Simulation summary

According to DFT-r2SCAN, CoNaRb₂H₆ (P-3m1) (+1.2% shear strain between [0001] and [1-100]) has a median photon energy hν for optical transitions of 6.837 eV, an energy relative to the unstrained structure of 0.039 meV per atom and a shear stress of 0.062 GPa.
According to DFT-r2SCAN, ScMn2B6 (Immm) has a R at 589 nm of 54.04 %, a refractive index at 589 nm of 2.865, an imaginary part of the refractive index at 589 nm of 3.162, a refractive index at 193 nm of 1.963 and an imaginary part of the refractive index at 193 nm of 1.980.
At the SevenNet-0 (machine-learned potential) level, Ta₂BaK₂O₇ (I4/mmm) shows a C44 of 28.31 GPa, a Hill-averaged Poisson ratio of 0.270, a longitudinal wave speed cL in a polycrystal of 5.092 km s⁻¹, a shear sound speed (polycrystalline) of 2.858 km s⁻¹ and a θD^el of 382.1 K.
According to DFT (LDA), Cr₁₁Si₅ (Pm-3m) has a calculated bandgap energy of 0.0 eV.